We ran rev-vdW-DF2 on Sb4AlNAs4 in I-4 and found that its electronic DOS in a window of about ±0.2 eV centered on the Fermi energy is 0.178 states/eV per atom.

We ran DFT (PBEsol) on Ag₂AuTi in I4/mmm (on the lattice of ScAuAg2) and found that its electronic DOS in a window of about ±0.2 eV centered on the Fermi energy is 0.918 states/eV per atom, its mean Fermi velocity ⟨vF⟩ is 2.460 10⁵ m/s, its spin polarization P close to the Fermi level is 28.99 %, its largest atomic spin magnetic moment is 0.585 μ_B, its Drude plasma energy ħω_p averaged over directions is 3.306 eV and its free-carrier plasma energy in the ab plane is 3.778 eV.